Simulation summary

compound & symmetry & system & method & site-averaged isomer shift δIS (CaSnO3 or SnO2 reference) [mm/s] \\
\hline
Yb4Cu2Sn5 & Pmmn & Mössbauer signal from 119Sn nuclei & r²SCAN & 1.96 \\
IrSn & P6/mmm & Mössbauer signal from 119Sn nuclei & r²SCAN & 1.60 \\